r²SCAN gives Cu4RbSe3 (P4/mmm) (r2SCAN-optimized geometry) a product of bulk resistivity and electron mean free path for current along a, with constant mean free path of 24.2 ×10⁻¹⁶ Ω m², a (ρ₀λ)_c, constant mean free path of 132 ×10⁻¹⁶ Ω m² and a ρ×λ figure of merit (constant mean free path, from the isotropic average of the conductivity tensor) of 33.3 ×10⁻¹⁶ Ω m².
ωB97M-V//ωB97X-D3(BJ) gives the gas-phase dissociation Rh(hfac)(C2H4)2 → Rh(C2H4)2 + hfac (hfac: hexafluoroacetylacetonato) (remark: not checked against measurements) a bond cleavage energy at 0 K of 4.00 eV.
r²SCAN ΔSCF gives Ga at the Sn position complexed with an O vacancy defect in rutile tin(IV) oxide (charge +1, atom: O with 1 Ga at 1.98 Å and 2 Sn at 2.06 to 2.07 Å, 2.0 Å from the defect) (remark: such values missed their lab check) an O 1s binding energy shift with respect to the pristine bulk of 0.03 eV, an O 1s BE shift due to initial-state effects, relative to the perfect lattice of 0.13 eV and a final-state term of the O 1s CLS (referenced to the defect-free bulk) of -0.10 eV.
HSE06 on r²SCAN geometries predicts that an O atom (bonded to 2 In, 1 Ga and 1 Zn at 1.89 to 2.29 Å) in amorphous InGaZnO4 (cooled at 270 K/ps) (defect-free, quenched sample 3) (remark: such values missed their lab check; a learned potential made the glass; the sign means little, as η is near 1) has a ¹⁷O NMR quadrupolar coupling parameter C_Q of 2.37 MHz.
r²SCAN+rVV10 predicts that a 4-atom Sb cluster on monolayer MoS2 (unreacted with the surface) (remark: this method missed its lab check) has an energy of the heaped or upright form less the flat-lying form of -1.63 eV.
optB88-vdW//rev-vdW-DF2 gives the reaction MoH(EtCp)2* → Mo(EtCp)2* + H* on Mo(110) (remark: the same calculation in rev-vdW-DF2 missed its lab check) an energy barrier for the surface reaction from the adsorbed initial state of 0.11 eV.
transition-state theory on rev-vdW-DF2//r²SCAN+rVV10 gives bis(ethylbenzene)molybdenum adsorbed on a full inhibitor layer of (dimethylamino)trimethylsilane (bound by SiMe3(NMe2) + H* → SiC3H9* + C2H7N; 2.8 per nm²), less one molecule per cell, on amorphous SiO2 with 4.1 OH per nm² (1.45 nm² cell) (remark: not checked against measurements; one patch of a glass that a learned potential made; the slab has a lower form; with estimated vibrations) an Arrhenius activation energy of molecular desorption at 250 °C of 0.66 eV, a log10[k_des,mol (s⁻¹)] at 150 °C of 10.5, a log10[k_des,mol (s⁻¹)] at 250 °C of 12.1 and a log10[k_des,mol (s⁻¹)] at 350 °C of 13.1.
ωB97X-D3(BJ) predicts that gaseous GeCl3(StBu) (name: (tert-butanethiolato)trichlorogermane) has a zero-point vibrational energy (ZPVE) of 3.530 eV.